Calculated properties

DD-r2SCAN run on monoclinic hafnium oxide, Sc-for-Hf substitution paired with H in an interstitial position, lowest-energy configuration for each charge state (remark: the pair may not be bound; not checked against measurements) finished: lowest principal value of the defect elastic dipole, q = -2, Fermi energy at the valence-band maximum (expansion positive) = -1.4 eV, elastic dipole tensor, middle principal component, q = -2, EF at VBM, positive if the defect expands the lattice = 4.2 eV, largest eigenvalue of the defect force-dipole tensor at charge -2, with the Fermi level at the valence band edge (positive when the defect expands the lattice) = 14.9 eV